## SnPtS2Te2, two-dimensional (2D) nanosheet
optB86b-vdW results
remark: doubtful
electron affinity: 4.45 eV